DFT results

low-cristobalite SiO2(101) (single-silanol coverage: 4.9 nm⁻²), band of the O-H stretch of weakly hydrogen-bonded OH bonded to Si (one mode per cell) at the reacting site after the step Ga-O-H* + HfCl4 → Ga-O-HfCl3* + HCl (earlier: GaMe3 binds at O-H and loses Me as CH4, then H2O replaces the grafted group's Me with OH, releasing CH4 (twice)), 1.6 nm² surface cell
functional: DFT (PBEsol)
remark: not checked against measurements; another conformer than in r2SCAN+rVV10; the product may have lower forms; rough, from few k-points
infrared intensity (per cell, summed over both in-plane directions): 680 km/mol

clean (0001) surface of ruthenium, band of the symmetric Ru-Si stretch of Si bonded to three Ru (one mode per cell) at the reacting site after the step SiH2* → SiH* + H* (earlier: SiH4 dissociates at its bond to H, then the fragment gives H to the face), 1.0 nm² surface cell
functional: rev-vdW-DF2
remark: not checked against measurements; one H had left the Si atom beforehand, which the equation doesn't show; the product may have lower forms
infrared intensity (per cell, field normal to the surface): 0.2 km/mol

amorphous InGaZnO4 surface with 6.9 OH groups per nm², band of the bend of OH bonded to Ga (mixed with the bend of OH bonded to two Zn; one mode per cell) at the reacting site after the step O-H* + O-ZnEt* → (O)2Zn* + C2H6 (earlier: ZnEt2 binds at O-H and loses Et as C2H6), 1.2 nm² surface cell
functional: DFT (PBEsol)
remark: not checked against measurements; one small patch, and a learned potential made the glass; the product may have lower forms; rough, from few k-points
infrared intensity (per cell, summed over both in-plane directions): 79 km/mol

otherwise H-terminated Si(110), band of the symmetric B-Cl stretch of Cl bonded to B (mixed with the motion of the slab's own bonds; Si-B stretch of B bonded to two Cl and Si; the lower in wavenumber of 2 such; one mode per cell) at the reacting site after the step BCl3(g) → BCl2* + Cl* (at two bonded surface atoms (bare Si and bare Si)), 1.3 nm² surface cell
functional: rev-vdW-DF2
remark: not checked against measurements; the product may have lower forms; less sure, as it couples to atoms that were held
infrared intensity (per cell, field normal to the surface): 1.1 km/mol